Formula & Symmetry & Functional & Result \\
\hline
zinc iron nitride (ZnFe7N2) & I4/mmm, no. 139 & PBEsol+DMFT & largest lasting moment of a d shell in the paramagnet 2.683 μB; largest instantaneous moment of a d shell 2.825 μB \\
PbGe3Si6 & Imm2, no. 44 & DFT-r2SCAN & density 4.375 g/cm³; mean distance to the nearest neighbour 2.420 Å; lattice constant a 3.977 Å; lattice constant b 3.979 Å; lattice constant c 28.48 Å; mean distance from the Pb site to its 4 nearest neighbours 2.646 Å \\
cadmium mercury zinc sulfide (Cd2HgZnS4) & Cm, no. 8 & DFT-PBEsol & lowest optical phonon at the zone centre (negative if imaginary) 29.96 cm⁻¹ \\
vanadium iron fluoride (VFeF6) & R-3, no. 148 & DFT-PBEsol & density of states within about 0.2 eV of the Fermi level 0.615 states/eV per atom; spin polarisation near the Fermi level -100 %; largest spin moment on one atom 3.764 μB \\